DFT results

At the MACE-MPA-0 (machine-learned potential) level, Sn5Ba (space group P6/mmm) shows a formation energy of -0.22 eV/atom.

At the DFT (PBEsol) level, NbTaCN (space group Pmm2) shows a formation energy of -0.82 eV/atom.

According to PBE+D3, InGaBP3 (space group P3m1) has a formation energy of -0.07 eV/atom.

According to DFT (r2SCAN), MgGeP2 (space group P3m1) (remark: doubtful) has a formation energy of -0.24 eV/atom.

According to MACE-MPA-0 (machine-learned potential), ordered Sn0.5Si0.5O2 (space group I-4) has a formation energy of -2.22 eV/atom.

According to DFT (PBEsol), RuCuAg (space group P3m1) has a formation energy of 0.34 eV/atom.

According to DFT (PBE), AgRhIr2 (space group P3m1) has a formation energy of 0.15 eV/atom.

According to DFT (PBE), AlB3P4 (space group P-43m) has a formation energy of -0.25 eV/atom.

At the DFT (r2SCAN) level, W2Nb2CN (space group P4mm) shows a formation energy of -0.62 eV/atom.

At the DFT (PBEsol) level, Zn3AlRh4 (space group Im-3m) shows a formation energy of -0.57 eV/atom.

According to MACE-MPA-0 (machine-learned potential), NbVHfN3 (space group I4mm) (remark: not the ground state) has a formation energy of -1.29 eV/atom.

According to DFT-LDA, InGa3P4 (space group P-4m2) has a formation energy of -0.33 eV/atom.